## stannite Cu2CdSnS4 (I-42m), Te substituting for Sn, 1 in 4
HSE12s results
theoretical widest gap in the density of states around E$_F$: 1.191 eV
theoretical HOMO-LUMO energy gap ΔE$_{HL}$: 1.191 eV
observed: undoped Cu2CdSnS4 (tetragonal, I-42m): band gap 1.4 eV

## RuIr4 (I4/m), (100) surface, 12.1 Å film
MGGAC results
theoretical E$_g$: 0.00 eV

## Mg$_2$PdAl (P6$_3$/mmc), (11-20) surface plane, 10.9 Å thick film
r2SCAN+D3(BJ)-ATM results
density of states within about 0.2 eV of the Fermi energy: 0.482 states/eV per atom

## RbAgBr3 (I4/m)
PET-OMat-S (machine-learned potential) results
atomic volume: 33.3 Å³ per atom

## Ta3Nb3Pt2 (R32)
PBEsol results
density of states within about 0.2 eV of the Fermi energy: 1.183 states/eV per atom
arithmetic mean of the Voigt and Reuss shear moduli: 97.39 GPa
VRH Young's modulus: 256.4 GPa
single-crystal elastic constant C11: 356.0 GPa
single-crystal elastic constant C12: 157.6 GPa
single-crystal elastic constant C13: 184.5 GPa

## TaTi$_2$O$_6$ (P-31m), (11-20) surface plane, 9.9 Å thick film
r2SCAN results
largest local spin magnetic moment μ$_{spin}$: 0.640 μB

## BrCl (Cmcm)
DD-PBE0 results
theoretical E$_g$: 3.22 eV

## Pt$_4$Ag$_2$Se$_3$S$_3$ (P3m1)
PBEsol results
v$_t$ (polycrystal): 1.572 km s⁻¹
θ$_D$^el: 197.5 K